Calculations on a neutral Cu monovacancy (12-fold site) in Zn2Cu7 in P-62m (27-atom cell) with GGA-PBEsol yield a near-Fermi-level density of states (DOS, window half-width ≈ 0.4 eV) of 0.291 states/eV per atom. With HSE12s, we obtain for Cu incorporated on the Mg sublattice (14-fold site) in ZnAgAu4Mg2 in P4/mmm (1 in 8) a near-Fermi-level density of states (DOS, window half-width ≈ 0.4 eV) of 0.250 states/eV per atom. With HSE06 hybrid DFT, we obtain for Cu5Pt6Sb in Immm a near-Fermi-level density of states (DOS, window half-width ≈ 0.4 eV) of 0.290 states/eV per atom. With rev-vdW-DF2, we obtain for a neutral Pd vacancy in PdCuZn2 in P4/mmm (32-atom cell) a near-Fermi-level density of states (DOS, window half-width ≈ 0.4 eV) of 0.317 states/eV per atom. With HISS, we obtain for a neutral Sn-on-Ge antisite in In2SnGeTe4 in P2/m (32-atom cell) a near-Fermi-level density of states (DOS, window half-width ≈ 0.4 eV) of 0.336 states/eV per atom. With GGA-PBEsol, we obtain for Y8TeSeS6 in Immm a near-Fermi-level density of states (DOS, window half-width ≈ 0.4 eV) of 0.382 states/eV per atom and an E_mix (ref. Y4SeS3 and Y4TeS3, both Cmmm) of 3.464 meV per atom. Calculations on ScY3Ca4Te8 in R-3m with SCAN+rVV10 yield a near-Fermi-level density of states (DOS, window half-width ≈ 0.4 eV) of 0.477 states/eV per atom. Calculations on a neutral Y monovacancy (3-fold site) in Y3Se2 in R-3m (35-atom cell) with DFT-LDA yield a near-Fermi-level density of states (DOS, window half-width ≈ 0.4 eV) of 0.779 states/eV per atom. With GGA-PBEsol, we obtain for Zr substituting for V in VMo4 in R-3m (1 in 7) a near-Fermi-level density of states (DOS, window half-width ≈ 0.4 eV) of 0.566 states/eV per atom. With DFT-LDA, we obtain for a neutral Sr-on-Li antisite in Nb4SrLi3O12 in Im-3 (40-atom cell) a near-Fermi-level density of states (DOS, window half-width ≈ 0.4 eV) of 0.174 states/eV per atom. With HSE06 hybrid DFT, we obtain for Zn incorporated on the Pd sublattice (site 1 of 2) in Pd2PtCo3 in P3m1 (12.5% Zn) (remark: doubtful: the cells may be in different spin or electronic states, so their differences needn't come from the stated change) a near-Fermi-level density of states (DOS, window half-width ≈ 0.4 eV) of 0.321 states/eV per atom, a spin polarisation near the Fermi level of -10.10 %, a net spin magnetisation per cell of 28.52 μ_B and a largest atomic spin magnetic moment of 2.380 μ_B. Calculations on O incorporated on the B sublattice in hP16-tungsten triboride in P6_3/mmc (1 in 36) with r2SCAN+SOC yield a near-Fermi-level density of states (DOS, window half-width ≈ 0.4 eV) of 0.131 states/eV per atom.